First-principles data

Ti4Ta2AlCrC4 [P-3m1], superlattice, 2/2 stacking by DFT-PBEsol -> crystallographic density D_x 7.549 g/cm3, mean nearest-neighbour distance 2.226 Å, a 3.065 Å, unit-cell edge length c 36.80 Å, mean bond length at the Al site for 12-fold coordination 2.956 Å, mean bond length at the Cr site for 12-fold coordination 2.896 Å
TiSnO4 [P-421m], superlattice, 2/2 stacking by DFT (LDA) -> average volume per atom 11 A^3/atom
MoTaSe2S2 [P3m1], superlattice, 4/4 stacking by PBE+D3(BJ) (remark: doubtful) -> near-Fermi-level density of states (DOS, window half-width ≈ 0.4 eV) 0.367 states/eV per atom
Y2HfTiC8 [Pmmm], superlattice, 2/2 stacking by DFT-PBEsol -> average volume per atom 10 A^3/atom
Fe4NiPtB6 [Amm2], superlattice, 1/1 stacking by DFT (LDA) (remark: doubtful: the average over energy may be far from the value at the Fermi level itself, and can even change the other way) -> near-Fermi-level density of states (DOS, window half-width ≈ 0.4 eV) 0.634 states/eV per atom, spin polarization near the Fermi level -26.32 %
FeB-type TiSi [Pnma] by WC (remark: doubtful: the average over energy may be far from the value at the Fermi level itself, and can even change the other way) -> near-Fermi-level density of states (DOS, window half-width ≈ 0.4 eV) 0.403 states/eV per atom
W2HfTiO8 [Pmma], superlattice, 2/2 stacking by PET-OMAD-S (machine-learned potential) -> bulk modulus K 233 GPa
SnSiCS, sheet, two layers, parallel, Sn over Sn by LAK (remark: doubtful) -> CBM depth below vacuum 3.3 eV
Al2SeS, 2D form by PBE+D3(BJ) -> a 3.638 Å, mean nearest-neighbour distance 2.384 Å, vertical distance between the top and bottom atoms 4.820 Å
YTaGe2 [Pmc21] by r²SCAN+rVV10 -> near-Fermi-level density of states (DOS, window half-width ≈ 0.4 eV) 0.342 states/eV per atom
Ag3Au3InSn [P3m1], superlattice, 2/2 stacking by PET-OMAD-S (machine-learned potential) -> formation energy per atom -0.1 eV per atom
La2Te2BrCl [P21/c], 2 + 2 superlattice by DFT-PBE -> crystallographic density D_x 6.033 g/cm3, mean nearest-neighbour distance 3.143 Å, a 9.151 Å, length of lattice vector b 9.606 Å, unit-cell edge length c 8.120 Å, ∠(a, c) of the conventional cell 90.01 °
Fe2CoPt [Pmmm] by DFT-PBEsol -> net magnetization 1.8 μB per atom
NiMn [P-6m2] by DFT-PBEsol (remark: doubtful) -> near-Fermi-level density of states (DOS, window half-width ≈ 0.4 eV) 1.509 states/eV per atom
AgAuYTlO4 [P-6m2], superlattice, 2/2 stacking by BLYP -> computed bandgap 0.0 eV
BeSiCS, 2D form by PBEsol+D3(BJ) (remark: doubtful) -> CBM depth below vacuum 4.2 eV